- α-Al2O3, Al-site vacancy, in its lowest form at each charge: HSE06 (remark: not checked against measurements) relaxation volume in charge state -3 with the Fermi level at the valence band maximum 6.6 Å3, Ω_rel for q = -3 with E_F at the conduction-band minimum -18.0 Å3, sensitivity of the defect formation energy to biaxial tensile strain in the (001) plane, charge state -3, electron chemical potential at the VBM -342 meV/%, formation energy strain slope, uniaxial tension ∥ [100], q = -3, E_F − E_VBM = 0 -120 meV/%
- wurtzite AlN (P63mc, No. 186), interstitial Sn atom, in the lowest form on its migration path: GGA-PBEsol (remark: depends on the cell's size; a rival form or path lies close; not checked against measurements) relaxation volume in charge state 0 27.5 Å3
- β-Ga2O3, interstitial O neighboring a Ge-for-Ga substitution, in its lowest form at each charge: HSE06 (remark: the pair may not be bound; not checked against measurements) relaxation volume in charge state +2 with the Fermi level at the valence band maximum 9.0 Å3, Ω_rel for q = +2 with E_F at the conduction-band minimum 23.8 Å3
- MnP-type NiSi (Pnma, No. 62), Ni-site vacancy neighboring a Ru-for-Ni substitution, in the lowest form on its migration path: RPBE (remark: a rival form or path lies close; not checked against measurements) relaxation volume ΔV_rel 0.3 Å3
- OsSi (Pm-3m), interstitial O: r²SCAN ΔV_rel, 216-site supercell 12.1 Å3, shortest defect–Si distance 1.80 angstrom, Bader charge of the O defect atom -1.54 e
- α-quartz SiO2 (P3221, No. 154), F-for-O substitution neighboring an As-for-Si substitution, in its lowest form at each charge: HSE06 (remark: the pair may not be bound; not checked against measurements) relaxation volume in charge state +2 with the Fermi level at the valence band maximum -21.2 Å3, Ω_rel for q = +2 with E_F at the conduction-band minimum 12.5 Å3, sensitivity of the defect formation energy to biaxial tensile strain in the (001) plane, charge state +2, electron chemical potential at the VBM 85 meV/%, lowest slope of formation energy vs. tensile strain among defect orientations, uniaxial stress along [100], charge +2, Fermi level at the valence band maximum -7 meV/%, upper limit over orientations of the formation energy vs. tensile strain slope, uniaxial stress along [100], charge +2, Fermi energy at the valence band edge 89 meV/%
- zircon (ZrSiO4), N-for-O substitution, in its lowest form at each charge: r²SCAN (remark: not checked against measurements) relaxation volume in charge state -1 with the Fermi level at the valence band maximum 3.4 Å3, Ω_rel for q = -1 with E_F at the conduction-band minimum -1.1 Å3, sensitivity of the defect formation energy to biaxial tensile strain in the (001) plane, charge state -1, electron chemical potential at the VBM -42 meV/%, lowest slope of formation energy vs. tensile strain among defect orientations, uniaxial stress along [100], charge -1, Fermi level at the valence band maximum -21 meV/%, upper limit over orientations of the formation energy vs. tensile strain slope, uniaxial stress along [100], charge -1, Fermi energy at the valence band edge -19 meV/%
- Au (Fm-3m, No. 225), Pd_Au at the (111) intrinsic stacking fault: r2SCAN (VASP) V_rel (far from the fault) -2.8 Å3
- HfO2 (Pca21), interstitial B, in the lowest form on its migration path: HSE06 (remark: a rival form or path lies close; not checked against measurements) relaxation volume in charge state -1 with the Fermi level at the valence band maximum 6.7 Å3, Ω_rel for q = -1 with E_F at the conduction-band minimum 5.3 Å3
- Al1 Ni3 (Pm-3m, No. 221), O bound to the Al vacancy, O next to 4 Ni and 1 Al: r²SCAN (remark: run without spin, though r2SCAN would give the crystal moments; rough, from a coarse k-mesh) relaxation volume ΔV_rel 3.0 Å3
- β-Si3N4 (P63/m, No. 176), interstitial Mn atom, in the lowest form on its migration path: HSE06 (remark: not checked against measurements) relaxation volume in charge state 0 2.3 Å3
- C (Fd-3m, No. 227), interstitial Br atom, in the lowest form on its migration path: GGA-PBEsol (remark: depends on the cell's size; the same calculation in r2SCAN missed its lab check) relaxation volume in charge state -1 with the Fermi level at the valence band maximum 25.1 Å3, Ω_rel for q = -1 with E_F at the conduction-band minimum 24.3 Å3